HSE06 hybrid DFT run on tetragonal Ag2HgSe4Si (I-42m) finished: formation energy = -0.36 eV per atom
r2SCAN+rVV10 run on monoclinic tricobalt tetraselenide (C2/m) finished: formation energy = -0.32 eV per atom; vs experiment: Co0.75Se (alloy): formation enthalpy -54.5 kJ/mol (298.15 K, recalculated from high-temperature measurements)
r2SCAN meta-GGA run on Sr3SbN (P63/mmc) finished: formation energy = -1.11 eV per atom
r2SCAN+rVV10 run on cubic cadmium polonide (F-43m) finished: formation energy = -0.30 eV per atom
HSE06 hybrid DFT run on rhombohedral Ba2ClP (R-3m) finished: formation energy = -1.86 eV per atom
r2SCAN meta-GGA run on cubic Eu3Ge4Ir4 (I-43m) finished: formation energy = -0.77 eV per atom
r2SCAN meta-GGA run on tetragonal Cu2MgO2 (I41/amd) finished: formation energy = -1.25 eV per atom
r2SCAN+rVV10 run on cubic barium indium tantalate (Fm-3m) finished: formation energy = -3.05 eV per atom
r2SCAN+D4 run on monoclinic tetraphosphorus pentasulfide (P21/m) finished: formation energy = -0.18 eV per atom; vs experiment: P4S5 (P21): formation enthalpy -72.8 kcal/mol (298 K)
HSE06 hybrid DFT run on rhombohedral HgMg4S5 (R3m) finished: formation energy = -1.30 eV per atom
r2SCAN+rVV10 run on cubic dirubidium telluride finished: formation energy = -1.19 eV per atom
r2SCAN+rVV10 run on rhombohedral Sb8Te9 (R-3m) finished: formation energy = -0.12 eV per atom
r2SCAN+rVV10 run on anti-K2NiF4-type Ca4OSb2 finished: formation energy = -1.88 eV per atom
r2SCAN meta-GGA run on rhombohedral Al2Fe3 (R-3m) finished: formation energy = -0.10 eV per atom
r2SCAN+rVV10 run on δ-yttrium sesquisulfide finished: formation energy = -2.42 eV per atom; vs experiment: formation enthalpy -1180 kJ/mol (298 K)
r2SCAN meta-GGA run on orthorhombic Al2CoHo (Cmcm) finished: formation energy = -0.51 eV per atom
r2SCAN meta-GGA run on monoclinic AlNaP (C2/m) finished: formation energy = -0.59 eV per atom
r2SCAN meta-GGA run on orthorhombic FNb2O6Sb (Imma) finished: formation energy = -2.45 eV per atom
r2SCAN+U+rVV10 run on vivianite (Fe3(PO4)2·8H2O) finished: formation energy = -1.47 eV per atom
r2SCAN+rVV10 run on orthorhombic C4N4S3 (Pbcn) finished: formation energy = 0.55 eV per atom
r2SCAN meta-GGA run on ε-Al8Fe5 finished: formation energy = -0.21 eV per atom
r2SCAN+U run on NiAlTeO6 (P42nm) finished: formation energy = -1.74 eV per atom
r2SCAN meta-GGA run on tetragonal lithium gallium oxide (P4/nmm) finished: formation energy = -1.93 eV per atom
r2SCAN meta-GGA run on orthorhombic CoNb2NiV2 (Amm2) finished: formation energy = -0.14 eV per atom
r2SCAN meta-GGA run on 211 MAX phase AlCTa2 finished: formation energy = -0.59 eV per atom
r2SCAN+rVV10 run on TbTl (Pm-3m) finished: formation energy = -0.50 eV per atom
r2SCAN+rVV10 run on monoclinic AsInTe3 (Cm) finished: formation energy = -0.18 eV per atom
r2SCAN+rVV10 run on orthorhombic Rb2Te5Th2 (Cmce) finished: formation energy = -1.45 eV per atom
r2SCAN meta-GGA run on Co13Cu3 (Amm2) finished: formation energy = 0.10 eV per atom
HSE06 hybrid DFT run on orthorhombic barium metatantalate (Pbam) finished: formation energy = -3.12 eV per atom
r2SCAN meta-GGA run on tetragonal Ba3Cl4F4Pb (P4mm) finished: formation energy = -3.23 eV per atom
r2SCAN+U run on monoclinic chromium(IV) fluoride (C2/c) finished: formation energy = -2.61 eV per atom; vs experiment: CrF4 (phase not stated): formation enthalpy -286.5 kcal/mol (298 K)